{"compound": "a free-standing (112) film of 8 cation layers cut from tetragonal (P42/nmc) HfO2", "system": "indexed on a 3.6 × 3.6 × 5.2 Å cell, with 1 × (O replaced by NH) on each face per 36 Å² cell", "method": "PBEsol on r2SCAN+rVV10 geometries", "remark": "not checked against measurements", "ΔE_bulk of the parent phase relative to the m-phase (P21/c) [meV per cation]": 134.8}
{"compound": "gaseous Ru(CNMe)", "system": "name: (methyl isocyanide)ruthenium", "method": "binary-encounter-Bethe (BEB) theory on Hartree-Fock orbitals with an ωB97M-V threshold", "remark": "not checked against measurements; Hartree-Fock's electronic state may differ from DFT's", "Maxwell-averaged electron ionisation rate coefficient ⟨σv⟩ at Te = 2 eV [m³/s]": 1.7e-15, "Maxwell-averaged electron ionisation rate coefficient ⟨σv⟩ at Te = 3 eV [m³/s]": 8.1e-15, "Maxwell-averaged electron ionisation rate coefficient ⟨σv⟩ at Te = 5 eV [m³/s]": 3.4e-14, "Maxwell-averaged electron ionisation rate coefficient ⟨σv⟩ at Te = 10 eV [m³/s]": 1.3e-13}
{"compound": "the reaction N2H4* → NH2NH* + H* on Ru(0001) precovered with 1.3 (EtCp) per nm²", "system": "1.59 nm² cell", "method": "harmonic transition-state theory on r2SCAN+rVV10//rev-vdW-DF2", "remark": "the same calculation in rev-vdW-DF2 missed its lab check on clean surfaces' barriers", "log10 of the rate constant of the forward reaction in s⁻¹ at 200 °C": 5.5, "log10 of the rate constant of the forward reaction in s⁻¹ at 300 °C": 6.9, "log10 of the rate constant of the forward reaction in s⁻¹ at 400 °C": 7.9, "log10 kb (s⁻¹ per site, unit coverages) at 300 °C": -1.0}
{"compound": "a single H adatom on bare Si(100), with buckled dimers (p(2×2))", "method": "transition-state theory on r2SCAN+rVV10", "remark": "this method missed its lab check on barriers; the search for paths was incomplete", "single-path hopping rate in the most favourable direction at 25 °C [s⁻¹]": 4e-16, "single-path hopping rate in the most favourable direction at 100 °C [s⁻¹]": 2.2e-10, "single-path hopping rate in the most favourable direction at 250 °C [s⁻¹]": 0.00080, "single-path hopping rate in the most favourable direction at 400 °C [s⁻¹]": 3.6}
{"compound": "indium gallium oxide (amorphous, 2 In per 1 Ga)", "system": "O atom (of a hydroxyl; neighbours Ga at 1.97 Å (which has 4 O), In at 2.32 Å (4 O), In at 2.41 Å (6 O); H at 1.006 Å; 1.01 Å from the defect) at interstitial H (charge -1; as a hydroxyl; nearest metals Ga at 2.4 Å, In at 2.4 Å, Ga at 2.4 Å, In at 2.7 Å and Ga at 2.7 Å)", "method": "DFT (r2SCAN)", "remark": "not checked against measurements; a learned potential made the glass; the structure isn't a minimum in HSE06; metals trap two of the electrons, and in HSE06 such forms are almost never as stable as charge +1; without the cell's charged background, about 0.2 eV higher per unit of positive charge; with the core hole its sign may differ", "initial-state O 1s binding energy relative to the average for oxygen in the defect-free film [eV]": 1.57, "initial-state chemical shift of the O 1s XPS binding energy from the same atom's defect-free value [eV]": 0.90}
{"compound": "monoclinic ZrO2", "system": "(Ge(Zr) + v(O)) complex, q = -2, 3-fold coordinated O site, host O–Zr bond lengths 2.05–2.16 Å", "method": "DFT (r2SCAN)", "remark": "the vacancy's electrons may be shared out unevenly", "Bader charge on a single O atom at 2.2 Å from the defect centre [e]": -1.30, "Bader charge on a single O atom at 2.3 Å from the defect centre [e]": -1.30, "Bader charge on a single Zr atom at 2.5 Å from the defect centre [e]": 2.39, "Bader charge on a single Zr atom at 2.7 Å from the defect centre [e]": 2.44, "⟨q_Bader⟩ over 3 O atoms at 2.9 Å from the defect centre [e]": -1.31, "Bader charge on a single O atom at 3.0 Å from the defect centre [e]": -1.33}
{"compound": "Al(NMe2)3 adsorbed on Si0.5Ge0.5(100)-(2×1), with one H on each dimer atom", "system": "coverage 0.82 per nm², intact", "method": "r2SCAN+rVV10", "remark": "one random arrangement of the alloy; at best metastable, as a reacted form is lower in r2SCAN+rVV10", "Q_Bader(adsorbate), net [e]": 0.03, "vacuum level shift upon adsorption [eV]": -0.08}
{"compound": "bare (110) face of RuAl", "system": "C atom (in C2H5S; bonded to 3 H and C) of reacted EtSH (split into C2H5S (on Ru) and H (on Ru)), surface concentration Γ = 1.00 nm⁻²", "method": "RPBE ΔSCF on r2SCAN+rVV10 geometries", "remark": "its lab check passed, but had no case like this; other products may be lower", "BE(C 1s) relative to the Fermi edge with single-line experimental calibration [eV]": 284.82}
{"compound": "gaseous RhCl4⁻", "system": "triplet, anion of: rhodium tetrachloride", "method": "ωB97X-D3(BJ)", "center-to-ligand Rh-Cl separation [Å]": 2.263, "smallest angle between two Rh–Cl bonds at the same Rh atom [deg]": 93, "widest angle at rhodium between two Rh–Cl bonds [deg]": 151}
{"compound": "amorphous In-Ga-Zn oxide (In:Ga:Zn = 3:2:1)", "system": "O atom (bonded to 2 In and 2 Ga at 1.88 to 2.24 Å), defect-free, quenched sample 2", "method": "r2SCAN with semicore states", "remark": "such values missed their lab check; a learned potential made the glass; the sign means little, as η is near 1", "¹⁷O quadrupole coupling C_Q (eQV_zz/h) [MHz]": -2.94}
{"compound": "gas-phase dissociative ionization e⁻ + HfF2(NMe2)2 → HfF(NMe2)2⁺ + F + 2 e⁻", "method": "r2SCAN-D4//ωB97X-D3(BJ)", "remark": "not checked against measurements", "thermodynamic threshold energy at 0 K [eV]": 12.92}
{"compound": "adsorbate-free Rh(111)", "system": "surface Rh atom (bonded to H and 9 Rh, and to Si of the adsorbate; 0.1 Å above the adsorbate-free surface's top heavy atom) beside reacted SiH2I2 (split into SiH (on Rh), H (on Rh) and 2 × I (on Rh)), surface concentration Γ = 1.01 nm⁻²", "method": "PBEsol ΔSCF on r2SCAN+rVV10 geometries", "remark": "its lab check passed, but had no case like this; other products may be lower", "BE(Rh 3d5/2) relative to the Fermi edge with single-line experimental calibration [eV]": 307.01, "XPS chemical shift of Rh 3d5/2 from the substrate component [eV]": -0.21}
{"compound": "a-SiO2 (4.1 OH/nm²)", "system": "band of the Si-O stretch of O bonded to Hf and Si (mixed with the symmetric Hf-O stretch of O bonded to Hf and Si; motion of the slab's own bonds; the higher in wavenumber of 2 such; one mode per cell) at the reacting site before the step O-H* + (O)2HfCl2* → (O)3HfCl* + HCl (earlier: HfCl4 binds at O-H and loses Cl as HCl, then the grafted group loses Cl as HCl to another O-H), supercell cross-section 1.5 nm²", "method": "rev-vdW-DF2", "remark": "one small patch, and a learned potential made the glass", "mean length of the bonds involved in the stretch [Å]": 1.609}
{"compound": "Ni4Au2Si7", "space_group": "C2/m", "system": "r2SCAN-optimized geometry with lattice parameters b < c < a", "method": "DFT-PBEsol", "resistivity-mean free path product ρλ in the constant-λ approximation (from the orientationally averaged conductivity) [×10⁻¹⁶ Ω m²]": 24.3}
{"compound": "HfSiO4", "space_group": "I41/amd", "system": "Cu migration by the interstitial mechanism, path: the lowest for long-range travel along one line, charge +2", "method": "DFT (r2SCAN)", "remark": "the supercell may bias an open shell's anisotropy; not checked against measurements", "activation energy for migration under hydrostatic strain, volume change -1.5% [eV]": 0.340, "activation energy for migration under hydrostatic strain, volume change +1.5% [eV]": 0.309, "migration barrier Em (ε_biaxial = -2%, (001) plane) [eV]": 0.380, "migration barrier Em (ε_biaxial = +2%, (001) plane) [eV]": 0.273, "minimum hopping barrier among orientations at ε = -1% under uniaxial stress σ ∥ [100] [eV]": 0.359, "minimum hopping barrier among orientations at ε = +1% under uniaxial stress σ ∥ [100] [eV]": 0.333}
{"compound": "cyclo[CH2CH2CH2CH2CHCH] adsorbed on Mo(110)", "method": "optB88-vdW//rev-vdW-DF2", "remark": "the same calculation in rev-vdW-DF2 missed its lab check", "adsorption energy ΔE_ads (exothermic negative) [eV]": -1.63, "formation energy relative to CH4(g) and H2(g) [eV]": 3.59}
{"compound": "3C-SiC (F-43m) with Te on 1.56% of the C sites (7.6×10²⁰ cm⁻³)", "system": "periodic array of neutral dopants, at the undoped r2SCAN lattice, no spin-orbit coupling", "method": "DFT (r2SCAN)", "remark": "not checked against measurements", "Fermi-surface band velocity as a fraction of the undoped band's, corrected for folding by the dopant superlattice": 1, "spectral weight retained by the unfolded band at EF [%]": 74, "tellurium admixture in the band at the Fermi energy [%]": 3.8, "pre-doping band weight on the replaced atom at EF [%]": 0.4}
{"compound": "sublimation Sn(Me)3(OH)(s) → Sn(Me)3(OH)(g)", "system": "chain structure, space group P21, an ordered model of a disordered crystal", "method": "r2SCAN-D4//rev-vdW-DF2", "remark": "the same calculation in rev-vdW-DF2 missed its lab check on differences between like compounds", "electronic energy change on sublimation (no vibrational terms) [kJ mol⁻¹]": 98.6, "solid-to-gas enthalpy change at 298 K [kJ mol⁻¹]": 90.8, "DFT-D4 dispersion term in the electronic sublimation energy [kJ mol⁻¹]": 31.8}
{"compound": "Ni2Al3", "space_group": "P-3m1", "system": "randomly placed Al atoms on Ni sites, concentration 15% on the nickel sublattice, 6.0 per 100 sites overall", "method": "DFT-PBEsol", "ρ [g/cm³]": 4.47, "ΔV/V0 vs. the defect-free crystal with equal site count (uncertainty ≥ 0.5 percentage points) [%]": 4.3}
{"compound": "the gas-phase addition OsO4 + H2 → OsO2(OH)2", "method": "ωB97X-D3(BJ)", "q(Os) (Hirshfeld, product) [e]": 0.74}
{"compound": "threefold-coordinated N with a dangling bond (bonded to two Ga and one Al) near Si3N4/Al0.25Ga0.75N interfaces on polar Al0.25Ga0.75N faces", "system": "0.9 Å into the Al0.25Ga0.75N from interface 2, the N face, (000-1), of Al0.25Ga0.75N against Si3N4, total charge 0, reaction: N• + H2 → N-H + H", "method": "HISS", "remark": "one path at one site in one model; the released atom ends up bonded, not free; an end point may not be fully relaxed; more than one step, with one saddle converged; not checked against measurements", "transition-state energy relative to the isolated neutral dangling bond and gas-phase H2 [eV]": 0.47}
{"compound": "gas-phase dissociation C6H5I⁻ → C6H4I (SMILES Ic1[c]cccc1) + H⁻", "system": "parent molecule: iodobenzene", "method": "ωB97M-V//ωB97X-D3(BJ)", "remark": "not checked against measurements", "D(0 K) [eV]": 4.49}
{"compound": "cubic Y2O3", "space_group": "Ia-3", "system": "Si(O)", "method": "DD-RSH-CAM", "remark": "this charge state isn't settled", "nearest-neighbour Si–O distance, charge state +6 [Å]": 1.60, "displacement of Si from the lattice site in charge state +6 [Å]": 2.36, "nearest-neighbour Si–O distance, charge state +5 [Å]": 1.61, "displacement of Si from the lattice site in charge state +5 [Å]": 2.41, "nearest-neighbour Si–O distance, charge state +4 [Å]": 1.65, "displacement of Si from the lattice site in charge state +4 [Å]": 2.35}
{"compound": "gas-phase dissociative ionization e⁻ + IrCp(CO)(OH2) → Ir(CO)(OH2) + Cp⁺ + 2 e⁻", "method": "ωB97M-V//ωB97X-D3(BJ)", "remark": "not checked against measurements", "thermodynamic threshold energy at 0 K [eV]": 11.16}
{"compound": "rutile SnO2", "system": "Cu(Sn), energetically preferred configuration in each charge state", "method": "DD-r2SCAN", "remark": "the supercell may bias an open shell's anisotropy; not checked against measurements", "dE_f/dε_∥ ((001) biaxial strain, tension positive, charge state -1, EF = E_VBM) [meV/%]": 56, "∂E_form/∂ε for [100] uniaxial loading with free lateral relaxation, tensile strain positive, charge -1, Fermi energy at the VBM [meV/%]": 11}
{"compound": "the aqueous oxidation of the Si-Si bond of SiF-Si at a corner of a ten-atom cage cut from silicon and capped with H, as on a (111) face (a cluster model of silicon) by H2O2", "system": "3 further explicit waters, etchant at 1 mol/L, multistep oxidation", "method": "ωB97M-V/C-PCM//B3LYP-D4", "remark": "this method missed its lab check", "Gibbs energy change ΔG for forming the prereaction complex from the separated reactants at 25 °C [kJ mol⁻¹]": 35.5, "Gibbs energy of the addition intermediate at 25 °C measured from the isolated reactants [kJ mol⁻¹]": 86.7, "ΔG(TS2) vs. separated reactants (Si–O forming, Si–Si and O–O breaking, 2 H transfers, 25 °C) [kJ mol⁻¹]": 96.6, "relative Gibbs energy of the post-reaction complex (25 °C, separated reactants as zero) [kJ mol⁻¹]": -472.7}
{"compound": "gaseous BOI", "system": "name: iodooxoboron", "method": "ωB97X-D3(BJ)", "B–O distance [Å]": 1.203, "B–I distance [Å]": 2.045, "∠I–B–O [deg]": 180}
{"compound": "5-layer stack of MoS2 in AbA CaC BcB CbC BcB stacking", "system": "stacking listed bottom to top, anions in uppercase", "method": "r2SCAN+rVV10", "remark": "not checked against measurements", "absolute Γ-point VBM position (referenced to the vacuum above) [eV]": -5.490, "contribution of layer 1 from the bottom to the valence band maximum [%]": 15, "contribution of layer 2 from the bottom to the valence band maximum [%]": 43, "contribution of layer 3 from the bottom to the valence band maximum [%]": 30, "contribution of layer 4 from the bottom to the valence band maximum [%]": 11, "contribution of layer 5 from the bottom to the valence band maximum [%]": 2}
{"compound": "dipolar dissociation (DD) channel e⁻ + SnHBr3 → H⁻ + [SnBr3]⁺ + e⁻ (gas phase)", "method": "r2SCAN-D4//ωB97X-D3(BJ)", "remark": "not checked against measurements", "thermodynamic threshold energy at 0 K [eV]": 10.31}
{"compound": "initially clean diamond(100)-(2×1) with symmetric dimers after adsorption of 23.7 H atoms per nm²", "system": "removal of one surface atom as CH2(g), 1.01 nm^2 surface supercell", "method": "r2SCAN+rVV10", "remark": "not checked against measurements; a rebuilt layer, which a real surface needn't reach; an upper bound; r2SCAN+rVV10's magnetism here may be an artefact", "lowest-energy removal cost among the sites examined, any ligands taken off the surface [eV]": 4.29}
{"compound": "NiCp2 adsorbed on bare Ir(111)", "system": "not dissociated, surface concentration 0.98E14 cm-2", "method": "r2SCAN+rVV10", "remark": "partly dissociated, with a bond stretched by over 18%", "Q_Bader(adsorbate), net [e]": 0.12, "adsorbate-induced work-function shift, Δφ [eV]": -1.87, "absolute Hirshfeld spin moment of the adsorbate [μB]": 0.83}
{"compound": "gaseous AlCl2(SH)⁻", "system": "doublet, anion of: dichloro(sulfanyl)aluminium", "method": "ωB97X-D3(BJ)", "center-to-ligand Al-Cl separation [Å]": 2.202, "Al–S distance [Å]": 2.271, "angle between two Al–Cl bonds [deg]": 109, "smallest Cl–Al–S bond angle [deg]": 104, "largest Cl–Al–S bond angle [deg]": 109}